First-principles data

Calculations on Yb2InGe2 (P4/mbm) with r²SCAN yield a NN Ge–Ge separation of 2.50 angstrom, a distance between the nearest indium and germanium atoms of 2.89 angstrom and a distance between the nearest ytterbium and germanium atoms of 2.99 angstrom.

Calculations on ZrNiRhPd (#47) with r²SCAN yield a distance between the nearest nickel and palladium atoms of 2.71 angstrom and a distance between the nearest zirconium and rhodium atoms of 2.71 angstrom.

With r2SCAN+rVV10, we obtain for Na5AgAs2 (#194) a distance between the nearest silver and arsenic atoms of 2.46 angstrom, a distance between the nearest sodium and silver atoms of 2.92 angstrom and a distance between the nearest sodium and arsenic atoms of 2.93 angstrom.

With r²SCAN, we obtain for Yb4Rh7Sb6 (#229) a distance between the nearest rhodium and antimony atoms of 2.69 angstrom and a distance between the nearest ytterbium and rhodium atoms of 3.08 angstrom.

With r²SCAN, we obtain for LaRh2In4 (#62) a distance between the nearest rhodium and indium atoms of 2.71 angstrom and a distance between the nearest lanthanum and indium atoms of 3.26 angstrom.

Calculations on C8H7CuF3N4O4S (Cc) with r2SCAN+rVV10 yield a distance between the nearest copper and oxygen atoms of 1.90 angstrom.

With r²SCAN, we obtain for MgMn10N8 (#12) a distance between the nearest manganese and nitrogen atoms of 1.97 angstrom and a distance between the nearest magnesium and nitrogen atoms of 2.12 angstrom.

With r2SCAN+rVV10, we obtain for Rb5SrNbP4 (#9) a distance between the nearest niobium and phosphorus atoms of 2.41 angstrom, a distance between the nearest strontium and phosphorus atoms of 3.09 angstrom and a distance between the nearest rubidium and phosphorus atoms of 3.30 angstrom.

With r2SCAN+U+rVV10, we obtain for TlMnInI4 (P21/m) a distance between the nearest manganese and iodine atoms of 2.69 angstrom, a distance between the nearest thallium and iodine atoms of 3.45 angstrom and a distance between the nearest indium and iodine atoms of 3.47 angstrom.

Calculations on LaYPd4Si4 (#123) with r²SCAN yield a NN Si–Si separation of 2.33 angstrom, a distance between the nearest palladium and silicon atoms of 2.45 angstrom, a distance between the nearest yttrium and silicon atoms of 3.20 angstrom and a distance between the nearest lanthanum and silicon atoms of 3.22 angstrom.

With r²SCAN, we obtain for LuNi4B (#191) a distance between the nearest nickel and boron atoms of 2.01 angstrom, a NN Ni–Ni separation of 2.44 angstrom, a distance between the nearest lutetium and boron atoms of 2.82 angstrom and a distance between the nearest lutetium and nickel atoms of 2.82 angstrom.

Calculations on SrNi2Cu (#160) with r²SCAN yield a NN Ni–Ni separation of 2.36 angstrom, a distance between the nearest nickel and copper atoms of 2.39 angstrom and a distance between the nearest strontium and nickel atoms of 2.88 angstrom.

With r²SCAN, we obtain for Ag6TeO6 (#148) a distance between the nearest tellurium and oxygen atoms of 1.95 angstrom and a distance between the nearest silver and oxygen atoms of 2.17 angstrom.

With r²SCAN, we obtain for MgCu4P2 (#136) a distance between the nearest copper and phosphorus atoms of 2.28 angstrom and a distance between the nearest magnesium and phosphorus atoms of 2.76 angstrom.

With r²SCAN, we obtain for LaGeSi (#71) a NN Si–Si separation of 2.36 angstrom, a distance between the nearest germanium and silicon atoms of 2.43 angstrom and a distance between the nearest lanthanum and silicon atoms of 3.19 angstrom.

Calculations on RuRhZnGe (F-43m) with r²SCAN yield a distance between the nearest rhodium and zinc atoms of 2.59 angstrom, a distance between the nearest ruthenium and germanium atoms of 2.59 angstrom and a distance between the nearest ruthenium and zinc atoms of 2.59 angstrom.

Calculations on Y3Nb3Ru10B4 (#38) with r²SCAN yield a distance between the nearest ruthenium and boron atoms of 2.23 angstrom, a distance between the nearest niobium and ruthenium atoms of 2.67 angstrom and a distance between the nearest yttrium and boron atoms of 2.76 angstrom.

With r²SCAN, we obtain for Ni4PdAlP (P4/mmm) a distance between the nearest nickel and phosphorus atoms of 2.22 angstrom and a distance between the nearest palladium and aluminum atoms of 2.56 angstrom.

Calculations on Ba2Pt3Zn6 (#189) with r²SCAN yield a NN Zn–Zn separation of 2.53 angstrom, a distance between the nearest platinum and zinc atoms of 2.57 angstrom and a distance between the nearest barium and platinum atoms of 3.30 angstrom.

With r²SCAN, we obtain for Rb2GeO2S (#2) a distance between the nearest germanium and oxygen atoms of 1.71 angstrom, a distance between the nearest germanium and sulfur atoms of 2.15 angstrom and a distance between the nearest rubidium and oxygen atoms of 2.84 angstrom.

With r²SCAN, we obtain for Nb12Ga3Si (Pmmm) a NN Nb–Nb separation of 2.51 angstrom, a distance between the nearest niobium and silicon atoms of 2.83 angstrom and a distance between the nearest niobium and gallium atoms of 2.87 angstrom.

With r²SCAN, we obtain for RbPaTiO5 (#15) a distance between the nearest titanium and oxygen atoms of 1.82 angstrom, a distance between the nearest protactinium and oxygen atoms of 2.12 angstrom and a distance between the nearest rubidium and oxygen atoms of 2.73 angstrom.

With r²SCAN, we obtain for YPdCuZn (#160) a distance between the nearest copper and zinc atoms of 2.52 angstrom, a distance between the nearest palladium and zinc atoms of 2.58 angstrom and a distance between the nearest yttrium and copper atoms of 2.82 angstrom.

Calculations on NiPt5As (#123) with r²SCAN yield a distance between the nearest platinum and arsenic atoms of 2.54 angstrom and a distance between the nearest nickel and platinum atoms of 2.74 angstrom.